{"compound": "SiC", "space_group": "F-43m", "system": "N on Si's site at the C core of the Lomer edge dislocation, Burgers vector 1/2⟨110⟩, line along ⟨110⟩, glide plane (001), core structure: 5/7 ring, one defect per 12.3 Å of line", "method": "HSE06 on r2SCAN geometries", "remark": "not checked against measurements; the crystal between the cell's cores is strongly sheared", "most stable charge state (at the core, Fermi level at mid-gap) [e]": 1, "most stable charge state (in the bulk, Fermi level at mid-gap) [e]": 1, "transition level above the bulk valence band (+1/0, at the core) [eV]": 1.74, "transition level above the bulk valence band (+1/0, in the bulk) [eV]": 1.86, "transition level above the bulk valence band (0/-1, in the bulk) [eV]": 2.19}